Compound & Space group & System & Theory & Remark & Result \\
\hline
diamond cubic silicon & No. 227 & Cu-Zn pair (Cu$_{\mathrm{i}}$–Zn$_{\mathrm{Si}}$), spin-polarized, total moment 2 μB at charge state +1 and 1 μB at charge state 0 & hybrid DFT (HSE06) & the spin is unsure; such values missed their lab check & relaxation energy in charge state +1, from the equilibrium geometry of charge state 0 0.09 eV; Huang–Rhys factor on the q = +1 potential energy surface, starting from the q = 0 structure 4.8; effective harmonic phonon energy of the q = +1 potential energy curve in the +1/0 configuration coordinate diagram 20 meV; relaxation energy in charge state 0, from the equilibrium geometry of charge state +1 0.11 eV; Huang–Rhys factor on the q = 0 potential energy surface, starting from the q = +1 structure 5.1; effective harmonic phonon energy of the q = 0 potential energy curve in the +1/0 configuration coordinate diagram 22 meV \\
orthorhombic Ni$_2$Si (dinickel silicide) & No. 62 & vacancy-mediated Ru diffusion, replacing nickel, paired with a nickel vacancy, b the shortest and c the longest axis & RPBE on r2SCAN geometries & the same calculation in r2SCAN missed its lab check & diffusion activation energy at constant vacancy concentration 1.23 eV \\
monoclinic hafnium dioxide & No. 14 & interstitial Ta (Ta$_{\mathrm{i}}$), charge +3, atom: Hf with 7 O at 2.03 to 2.33 Å and 1 Ta at 2.52 Å, 2.5 Å from the defect & DFT (r2SCAN) & the ground state's spin is unsure & ground-state Bader charge of Hf 2.33 e; defect-induced change in the Bader charge on hafnium -0.32 e \\
H interstitial in amorphous In-Ga-Zn-O (In:Ga:Zn = 4:2:3) & - & N = 168 atoms, sample 5 & HSE06 (relaxed in HSE06) + transition-state theory with r2SCAN prefactors & a learned potential made the glass; the activation energy is too high, to judge by measurements & base-10 logarithm of the defect diffusivity in cm²/s at 100 °C in the +1 charge state -19.8 \\
bare ZrN(100) & - & ordered monolayer of the phosphonic acid C8H19O3P (R-PO(OH)2 → RPO3H* + ½ H2, R = octyl), 3.18 molecules per nm², 1 per cell & rev-vdW-DF2 & this kind of calculation missed its lab check; such tilts were far too large & θ$_{tilt}$ of the chains (vs surface normal) 56 degrees \\
alpha-quartz silicon dioxide & - & Zr-C pair (Zr$_{\mathrm{Si}}$–C$_{\mathrm{Si}}$), charge +1, spin 1/2, about C1 symmetry, nucleus: Zr with 4 O at 1.90 to 2.07 Å, part of the defect, 2.98 Å from the atom with the most spin & r2SCAN on HSE06 geometries & the isotropic part is numerically unsure by about 3 MHz; the isotropic part lacks core polarization; in a test radical the isotropic part was over 25% off the all-electron value & ⁹¹Zr isotropic hyperfine coupling constant 0.76 MHz \\
amorphous In-Ga mixed oxide with a molar In-to-Ga ratio of 1:2 & - & In atom (bonded to 5 O; to 6 O without the defect; 3.51 Å from the defect) at an O vacancy (charge +2; the missing O was bonded to 2 Ga; nearest metals Ga at 2.2 Å, Ga at 2.7 Å, Ga at 2.9 Å, In at 3.4 Å and In at 3.5 Å) & HSE06 on r2SCAN geometries & such values missed their lab check, which had only other elements; a learned potential made the glass & ¹¹⁵In NMR quadrupolar coupling parameter C_Q 291 MHz \\
amorphous SnO$_2$ containing an H_i defect & - & averaged over sites & r2SCAN + transition-state theory & a learned potential made the glass; not checked against measurements & lg(k/s⁻¹) of the lowest-barrier H⁺ hop to a different O at 100 °C, charge state +1 5.7; lg(k/s⁻¹) of the lowest-barrier H⁺ hop to a different O at 250 °C, charge state +1 7.7; lg(k/s⁻¹) of the lowest-barrier H⁺ hop to a different O at 400 °C, charge state +1 8.8 \\